r2SCAN with a full core hole predicts that an O atom (of a hydroxyl; neighbours In at 2.14 Å (which has 5 O), In at 2.16 Å (5 O), Zn at 2.26 Å (5 O); H at 0.984 Å; 0.98 Å from the defect) at interstitial H (charge +1; as a hydroxyl; nearest metals In at 2.6 Å, Zn at 2.6 Å, Ga at 2.7 Å, In at 2.8 Å and Zn at 2.8 Å) in low-density amorphous structure of InGaZnO4 at 5.24 grams per cubic centimetre (remark: such values missed their lab check; a learned potential made the glass) has an O K-edge absorption onset shift relative to the same atom without the defect of 2.48 eV and an O K-edge XANES centroid shift (same atom, with defect minus without) of 0.83 eV.
r2SCAN with half a core hole gives an O atom (neighbours Ga at 1.81 Å (which has 4 O), Zn at 1.92 Å (4 O), In at 2.11 Å (5 O); 2.8 Å from the defect) at an O vacancy (charge 0; the missing O was bonded to 2 In, 1 Ga and 1 Zn; nearest metals Ga at 1.8 Å, In at 2.1 Å, In at 2.1 Å, Zn at 2.5 Å and Ga at 3.5 Å) in a-InGaZnO (In:Ga:Zn = 5:1:3) (remark: such values missed their lab check; a learned potential made the glass) an O K-edge absorption onset shift relative to the same atom without the defect of -0.87 eV and an O K-edge XANES centroid shift (same atom, with defect minus without) of 0.07 eV.
r2SCAN with a full core hole predicts that an O atom (of a hydroxyl; neighbours Ga at 1.97 Å (which has 4 O), Zn at 2.00 Å (4 O), Zn at 2.08 Å (4 O); H at 1.013 Å; 1.01 Å from the defect) at interstitial H (charge +1; as a hydroxyl; nearest metals Ga at 2.5 Å, Zn at 2.6 Å, Zn at 2.6 Å, Zn at 2.7 Å and Zn at 2.7 Å) in a-InGaZnO (In:Ga:Zn = 1:3:2) (remark: such values missed their lab check; a learned potential made the glass) has an O K-edge absorption onset shift relative to the same atom without the defect of 2.09 eV and an O K-edge XANES centroid shift (same atom, with defect minus without) of 1.09 eV.
r2SCAN with half a core hole gives an O atom (neighbours Ga at 1.81 Å (which has 4 O), Ga at 1.85 Å (4 O), Zn at 2.13 Å (4 O), In at 2.35 Å (6 O); 3.1 Å from the defect) at an O vacancy (charge +2; the missing O was bonded to 1 In, 1 Ga and 2 Zn; nearest metals Zn at 2.3 Å, Zn at 2.3 Å, Ga at 2.9 Å, Ga at 3.2 Å and In at 3.7 Å) in amorphous In-Ga-Zn oxide (In:Ga:Zn = 4:2:3) (remark: such values missed their lab check; a learned potential made the glass; includes a lasting rearrangement of the glass) an O K-edge absorption onset shift relative to the same atom without the defect of 0.10 eV and an O K-edge XANES centroid shift (same atom, with defect minus without) of -0.08 eV.